Task: estimate the PBEsol result for AlSn$_{2}$NbO$_{6}$ [Amm2, no. 38] (remark: doubtful).
Answer: m$_{e}$* 0.88 m_e

Task: estimate the PBEsol result for RuCo$_{2}$AgCu$_{4}$ [R$\bar{3}$m, no. 166].
Answer: computed band gap 0.0 eV